First-principles data

rock-salt ZrN (Fm-3m) by DFT-PBE -> density of states within about 0.2 eV of the Fermi level 0.329 states/eV per atom, mean Fermi velocity 10.26 10⁵ m/s